Calculated properties

CaYCu10 [Pmmm] / r²SCAN / states at the Fermi level: 0.47 per eV per atom
YScNi₂Al [Imm2] / r²SCAN / interband ε2 (3 eV): 13 / interband ε2 (5 eV): 5.8